{"formula": "adsorbed CO on Ir(100)", "xc": "rev-vdW-DF2", "nearest-neighbour C_ads–Ir_surf distance [Å]": 1.86, "C–O bond length in the adsorbate [Å]": 1.16}